- Al5P4Sb (No. 44): LDA (remark: doubtful: it includes the strain energy of another functional's geometry) formation energy from the elements -0.49 eV/atom
- V2CS2 (R-3m), As substituting for S, 1 in 14: HSE06+D3(BJ) DOS near EF (about ±0.4 eV) 0.245 states/eV per atom
- (100)-oriented Fe2SnU2 surface (No. 127), film thickness 7.2 Å: SOGGA magnetization M 0.33 μB per atom
- RuTa8 (No. 139): MS-B86bl DOS near EF (about ±0.2 eV) 0.988 states/eV per atom
- B6NP5 (No. 189): vdW-DF electron band mass 0.22 m_e
- GaPd4Sn3Y2 (No. 21): MS-B86bl DOS near EF (about ±0.4 eV) 0.493 states/eV per atom
- Ag4AuSn, (010) slab, ~9 Å thick, indexed on the ordered crystal's axes: HSE06 electron work function 4.26 eV
- BaCaZnAs2 (Cmc21), (110) surface, 12.5 Å film: TM (remark: doubtful: it includes the strain energy of another functional's geometry) γ_surf 1.00 J/m²
- Y2CrFe (R3m), Mn substituting for Cr, 1 in 7: HSE06 DOS near EF (about ±0.4 eV) 0.695 states/eV per atom
- ZrSHCl (R3m), sheet, 1 layer: HSE06+D3 (remark: doubtful) IP 7.34 eV
- Mg3Ir2PtIn3 (P-62m), neutral Mg vacancy, 27-atom cell: HISS DOS near EF (about ±0.4 eV) 0.340 states/eV per atom
- FeNa4O3 (No. 9), Fe_i×, 48 atoms/cell: DD-RSH-CAM (remark: doubtful) theoretical widest band gap in the vicinity of the Fermi level 0.915 eV